First-principles data

r²SCAN run on In5Pt11 (P2/m) finished: volume per atom = 16.5 Å³ per atom
PBEsol run on NiVAs (Pnma) finished: volume per atom = 12.6 Å³ per atom